phonons alone in r2SCAN, at 300 K predicts that Ti2MoB6 (P6/mmm) (spin-orbit: if heavy) has a phonon-limited resistivity at 300 K in r2SCAN, with any correction for spin-orbit coupling of 12.32 μΩ cm and a mean free path of electrons at 300 K in r2SCAN, with any correction for spin-orbit coupling of 10.6 nm.